{"compound": "Ca4Ag3Bi8", "space_group": "P-4m2", "method": "DFT (PBEsol)", "density of states within about 0.4 eV of the Fermi level [states/eV per atom]": 0.569}
{"compound": "Ni4Al", "space_group": "I4/m", "system": "(001) surface, 5.3 Å film", "method": "HISS", "computed band gap [eV]": 0.00}
{"compound": "delafossite YCuO2", "space_group": "R-3m", "system": "Sb substituting for Cu, substitution level 1/7", "method": "SCAN+rVV10", "net spin moment of the cell [μB]": 2, "largest spin moment on one atom [μB]": 0.456}
{"compound": "Ti4Co3IrRh4", "space_group": "P2/c", "method": "MACE-MPA-0 (machine-learned potential)", "volume [Å³ per atom]": 13.7}
{"compound": "(110)-oriented L21 GdPd2In surface", "system": "thickness t = 4.8 Å", "method": "r2SCAN meta-GGA", "spin polarisation near the Fermi level [%]": 28.02, "largest spin moment on one atom [μB]": 6.841}
{"compound": "Ta5Nb6Pd", "space_group": "Immm", "method": "MACE-MPA-0 (machine-learned potential)", "remark": "without LO-TO splitting", "highest zone-center phonon [cm⁻¹]": 189}
{"compound": "HoMn2Si2", "space_group": "I4/mmm", "method": "SevenNet-l3i5 (machine-learned potential)", "formation energy [eV per atom]": -0.66}
{"compound": "(0001)-oriented HgBi2 surface", "space_group": "P-3m1", "system": "thickness t = 10.7 Å", "method": "v2-sregTM", "density of states within about 0.2 eV of the Fermi level [states/eV per atom]": 0.909}
{"compound": "Sc4Ge2O", "space_group": "I4/mmm", "method": "MACE-MPA-0 (machine-learned potential)", "elastic constant C44 [GPa]": 34.96, "Poisson's ratio (Hill average)": 0.245, "longitudinal speed of sound in a polycrystal [km/s]": 5.696, "transverse speed of sound in a polycrystal [km/s]": 3.309, "elastic Debye temperature [K]": 416.1}
{"compound": "(100)-oriented Ca3Ga2Ge2 surface", "space_group": "Immm", "system": "thickness t = 10.1 Å", "method": "HSE06 hybrid DFT", "density of states within about 0.2 eV of the Fermi level [states/eV per atom]": 0.530}
{"compound": "(100)-oriented HfTi2N surface", "space_group": "Cmmm", "system": "thickness t = 11.4 Å", "method": "r2SCAN meta-GGA", "mean distance to the nearest neighbour [Å]": 2.104, "distance between the film's outermost nuclei [Å]": 9.404, "shortest distance between two atoms [Å]": 2.046}
{"compound": "MgPd2Zn", "space_group": "I4/mmm", "system": "neutral Mg vacancy, 32-atom supercell, elemental reference states", "method": "r2SCAN+SOC", "remark": "doubtful: it includes the strain energy of another functional's geometry", "formation energy [eV]": 2.09}
{"compound": "LiSrCrF6", "space_group": "P312", "method": "HSE06 hybrid DFT", "computed widest gap near the Fermi level [eV]": 5.941, "computed gap between filled and empty levels [eV]": 5.941, "largest spin moment on one atom [μB]": 2.862}
{"compound": "(100)-oriented Co3Pt4Ni surface", "space_group": "I4/mmm", "system": "thickness t = 9.4 Å", "method": "EV93", "density of states within about 0.2 eV of the Fermi level [states/eV per atom]": 1.145, "spin polarisation near the Fermi level [%]": -66.48, "largest spin moment on one atom [μB]": 2.169}
{"compound": "CuAgBiO4", "space_group": "P-1", "method": "DFT (PBEsol)", "mean distance from Ag to its 4 nearest neighbours [Å]": 2.046}
{"compound": "Sc2AgGa", "space_group": "P4/mmm", "system": "Ge substituting for Ga, 1 in 8", "method": "r2SCAN meta-GGA", "substitution energy [eV]": -0.18}
{"compound": "Au4AgCu2", "space_group": "Pbam", "method": "mBEEF", "density of states within about 0.4 eV of the Fermi level [states/eV per atom]": 0.304}
{"compound": "YMnAu4", "system": "film with its surfaces parallel to the (110) planes, ~8 Å thick", "method": "AM05", "computed band gap [eV]": 0.00}
{"compound": "W2SSeTe2", "space_group": "P3m1", "system": "neutral Se vacancy, 24-atom supercell, elemental reference states", "method": "rev-vdW-DF2", "formation energy [eV]": 3.25}
{"compound": "LiInS2", "space_group": "Pna21", "system": "(100) surface, 3.4 Å film", "method": "MVS", "electron affinity [eV]": 3.06}
{"compound": "(110)-oriented Sc2TiZn3 surface", "space_group": "P4/mmm", "system": "thickness t = 9.1 Å", "method": "HSEsol", "remark": "doubtful: it includes the strain energy of another functional's geometry", "surface energy [J/m²]": 1.72}
{"compound": "(11-20)-oriented LaIrAs2 surface", "space_group": "R-3m", "system": "thickness t = 8.1 Å", "method": "r2SCAN+SOC", "computed band gap [eV]": 0.00}
{"compound": "Sn3GeS4Se4", "system": "sheet", "method": "SCAN+rVV10", "electron affinity [eV]": 5.46}
{"compound": "Al4NP3", "space_group": "Amm2", "system": "neutral P vacancy (site 1 of 2), 32-atom cell, from the pure elements", "method": "DFT-LDA", "remark": "doubtful: it includes the strain energy of another functional's geometry", "formation energy [eV]": 2.77}
{"compound": "SrBi2O6", "space_group": "P-31m", "system": "Ru substituting for Bi, doped with 25% ruthenium", "method": "HSE06 hybrid DFT", "lattice constant a [Å]": 5.453, "lattice constant c [Å]": 5.374, "mean distance from the doped site to its 6 nearest neighbours [Å]": 1.948, "change in volume per atom [%]": -3.470}
{"compound": "(010)-oriented SrMg2O3 surface", "space_group": "Immm", "system": "thickness t = 6.2 Å", "method": "HISS+SOC", "computed smallest direct gap [eV]": 4.047}
{"compound": "strontium pyrotantalate (Sr2Ta2O7)", "space_group": "C2/m", "method": "DFT (PBEsol)", "electron effective mass [electron masses]": 2.03}
{"compound": "(110)-oriented Cu2HgGeS2Se2 surface", "space_group": "Fmm2", "system": "thickness t = 14.0 Å", "method": "HSE06 hybrid DFT", "ionization energy [eV]": 5.20}
{"compound": "(11-20)-oriented Nb2W3Mo4 surface", "space_group": "P-3m1", "system": "thickness t = 4.5 Å", "method": "PET-OMat-S (machine-learned potential)", "surface energy [J/m²]": 2.71}
{"compound": "Mo6TlS8", "space_group": "R-3", "system": "Se substituting for S (3-fold site), substitution level 1/16", "method": "v2-sregTM", "density of states within about 0.4 eV of the Fermi level [states/eV per atom]": 0.597}
{"compound": "NiSn", "space_group": "P6/mmm", "method": "DFT (PBEsol)", "formation energy [eV per atom]": -0.28, "measured": "NiSn (phase not stated): formation enthalpy -62.7 kJ/mol (298 K)"}
{"compound": "YPtAg", "space_group": "Cmcm", "method": "r2SCAN+SOC", "volume [Å³ per atom]": 20.4}